Computed values

crystal & space group & system & theory & result \\
\hline
AgGaO2 & Pna21 & - & HSE06 & maximum first-shell O–neighbour separation r$_{max}$ 1.850 Å \\
Ge3O4 & Pbam & - & r2SCAN & maximum first-shell O–neighbour separation r$_{max}$ 2.007 Å \\
BiNbO$_{4}$ (bismuth niobium oxide) & C2/c & +1.5% biaxial strain in the (010) plane & HSE06 & maximum first-shell O–neighbour separation r$_{max}$ 1.919 Å; ε$_{⊥}$ (normal to the (010) plane) -1.280 % \\
Cd$_{4}$Hf$_{3}$SnO$_{12}$ (cadmium hafnium tin oxide) & P-1 & +3% uniaxial strain along [001] & r2SCAN & maximum first-shell O–neighbour separation r$_{max}$ 2.391 Å; average transverse strain -0.751 % \\
RuO$_{4}$ (ruthenium oxide) & C2/c & at 3 GPa & r²SCAN+D3(BJ) & maximum first-shell O–neighbour separation r$_{max}$ 1.687 Å; volume change -11.25 % \\
C6 F8 O4 & P-1 & +1.5% uniaxial strain along [100] & HSE06+D3 & maximum first-shell O–neighbour separation r$_{max}$ 1.382 Å \\
γ-SeO2 & Pmc21 & - & r²SCAN+D3(BJ) & maximum first-shell O–neighbour separation r$_{max}$ 1.813 Å \\
CaSc2O4 & Pnma & - & r2SCAN & maximum first-shell O–neighbour separation r$_{max}$ 2.417 Å \\
C$_{4}$H$_{6}$N$_{4}$O$_{3}$Se$_{2}$ & P-1 & at 2 GPa & HSE06+D3 & maximum first-shell O–neighbour separation r$_{max}$ 1.610 Å; volume change -9.962 % \\
alpha-MnSO$_{4}$ & - & - & r2SCAN & maximum first-shell O–neighbour separation r$_{max}$ 1.497 Å \\
MgBi2O4 & C2/m & at 3 GPa & HSE06 & maximum first-shell O–neighbour separation r$_{max}$ 2.325 Å; volume change -5.569 % \\
NiVO4 & P2/c & at 4.5 GPa & r2SCAN & maximum first-shell O–neighbour separation r$_{max}$ 2.001 Å; volume change -2.049 % \\